Computed values

ScAgS2 (P-3m1) / DFT (LDA) / hole mass (harmonic mean over directions): 0.297 m_e / shear modulus (Hill average): 28.51 GPa / Young's modulus (Hill average): 77.80 GPa / elastic constant C11: 147.4 GPa / elastic constant C12: 65.63 GPa
ordered CdAs1.5P0.5 (C2) / TASK (remark: doubtful) / hole mass (harmonic mean over directions): 0.765 m_e
YAlN2 (P3m1) / DFT-PBEsol / hole mass (harmonic mean over directions): 1.895 m_e / shear modulus (Hill average): 42.51 GPa / Young's modulus (Hill average): 115.7 GPa / elastic constant C11: 200.0 GPa / elastic constant C12: 92.72 GPa
CdI4Na2 (Cmmm) / DFT-r2SCAN (remark: doubtful) / hole mass (harmonic mean over directions): 1.079 m_e
BaSrCa2Sb2O (I4mm) / DFT-r2SCAN / hole mass (harmonic mean over directions): 0.266 m_e
AsGa7P6 (R3m) / DFT-PBEsol / hole mass (harmonic mean over directions): 0.226 m_e / shear modulus (Hill average): 51.54 GPa / Young's modulus (Hill average): 128.0 GPa / elastic constant C11: 160.0 GPa / elastic constant C12: 48.58 GPa
Ca2ThTeS3 (Amm2) / DFT-PBEsol / hole mass (harmonic mean over directions): 0.699 m_e / shear modulus (Hill average): 23.11 GPa / Young's modulus (Hill average): 58.00 GPa / highest zone-centre vibration of the computed cell: 266.9 cm⁻¹ / energy of mixing from Ca2ThTe4 and Ca2ThS4 in the Cmmm structure: 4.042 meV/atom / Poisson's ratio (Hill average): 0.255
Zn2SnSiBiAs3 (P1) / DFT-r2SCAN / hole mass (harmonic mean over directions): 0.172 m_e
AuGaTi (F-43m) / DFT-PBEsol (remark: doubtful) / hole mass (harmonic mean over directions): 0.927 m_e
LuO3Y (P2/m) / DFT-PBEsol / hole mass (harmonic mean over directions): 0.882 m_e / shear modulus (Hill average): 50.08 GPa / Young's modulus (Hill average): 135.8 GPa / highest zone-centre vibration of the computed cell: 594.5 cm⁻¹ / Poisson's ratio (Hill average): 0.355 / longitudinal speed of sound in a polycrystal: 5.270 km/s
scandium orthoniobate (C2/c) / DFT-HSE06 (remark: doubtful) / hole mass (harmonic mean over directions): 2.406 m_e
HfSSe3Sn (Cm) / MN15-L / hole mass (harmonic mean over directions): 0.613 m_e
HgMg2Se3TeZn (Pmm2) / DFT-PBEsol / hole mass (harmonic mean over directions): 0.248 m_e / shear modulus (Hill average): 16.10 GPa / Young's modulus (Hill average): 43.52 GPa / highest zone-centre vibration of the computed cell: 286.3 cm⁻¹ / energy of mixing from Mg2HgZnTe4 and Mg2HgZnSe4 in the Pmm2 structure: 13.24 meV/atom / Poisson's ratio (Hill average): 0.351
CsScTe2 (C2/c) / DFT-PBEsol / hole mass (harmonic mean over directions): 0.986 m_e / shear modulus (Hill average): 4.99 GPa / Young's modulus (Hill average): 12.94 GPa / highest zone-centre vibration of the computed cell: 310.5 cm⁻¹ / Poisson's ratio (Hill average): 0.297 / longitudinal speed of sound in a polycrystal: 2.037 km/s
Mg6SeTe5 (R3) / r²SCAN+D3(BJ) / hole mass (harmonic mean over directions): 0.541 m_e
HfPtS3Se (Cm) / r²SCAN+rVV10 (remark: doubtful) / hole mass (harmonic mean over directions): 0.469 m_e
H2IK (P2_1/m) / SCAN+rVV10 / hole mass (harmonic mean over directions): 1.388 m_e
BrO4Sb3 (P4/mmm) / DFT (LDA) / hole mass (harmonic mean over directions): 1.288 m_e
Zn2As3Br (C2/c) / r²SCAN+D3(BJ)-ATM / hole mass (harmonic mean over directions): 0.564 m_e
Cs2POF5 (I4mm) / DFT (LDA) (remark: doubtful) / hole mass (harmonic mean over directions): 2.777 m_e
Au2SiTe3 (Cmc2_1) / r²SCAN+D3(BJ) / hole mass (harmonic mean over directions): 0.702 m_e
BeCd2MgTe4 (Pm) / DFT-r2SCAN / hole mass (harmonic mean over directions): 0.365 m_e
Ca2AsPS6 (R3) / rVV10 / hole mass (harmonic mean over directions): 1.638 m_e / shear modulus (Hill average): 14.89 GPa / Young's modulus (Hill average): 37.48 GPa / highest zone-centre vibration of the computed cell: 530.8 cm⁻¹ / energy of mixing from CaPS3 and CaAsS3 in the R-3 structure: 3.332 meV/atom / Poisson's ratio (Hill average): 0.259
CdF6RbSc (P312) / DFT (LDA) (remark: doubtful) / hole mass (harmonic mean over directions): 7.000 m_e
scandium orthovanadate (Cmcm) / DFT-PBEsol (remark: doubtful) / hole mass (harmonic mean over directions): 1.920 m_e
Al3As2InSb2 (Cm) / DFT-r2SCAN / hole mass (harmonic mean over directions): 0.186 m_e
Al2GaP2Sb (I-4m2) / SCAN / hole mass (harmonic mean over directions): 0.243 m_e
Pb4SSe2Te (P4/mmm) / DFT-r2SCAN / hole mass (harmonic mean over directions): 0.142 m_e
Ba2O6SrZn3 (C2) / SCAN+rVV10 / hole mass (harmonic mean over directions): 2.276 m_e / energy of mixing from BaZnO2 and SrZnO2 in the P3121 structure: 1.235 meV/atom
Al3P4Tl (P3m1) / SG4 / hole mass (harmonic mean over directions): 0.292 m_e
BiBr5ClInRb2 (P1) / DFT-PBEsol / hole mass (harmonic mean over directions): 0.204 m_e / shear modulus (Hill average): 4.67 GPa / Young's modulus (Hill average): 12.68 GPa / highest zone-centre vibration of the computed cell: 182.9 cm⁻¹ / energy of mixing from Rb2InBiCl6 and Rb2InBiBr6 in the R3 structure: 0.309 meV/atom / Poisson's ratio (Hill average): 0.358
CsF3Ge (P2_1/m) / MGGAC (remark: doubtful) / hole mass (harmonic mean over directions): 1.869 m_e